formula, symmetry, functional, phonon free energy Fph(50 K) [meV atom⁻¹], phonon free energy Fph(100 K) [meV atom⁻¹], phonon free energy Fph(200 K) [meV atom⁻¹], phonon free energy Fph(298 K) [meV atom⁻¹], phonon free energy Fph(600 K) [meV atom⁻¹], phonon free energy Fph(1000 K) [meV atom⁻¹]
In₃Au₃Sr, Pmmn, r2SCAN, 15, 6, -28, -73, -257, -560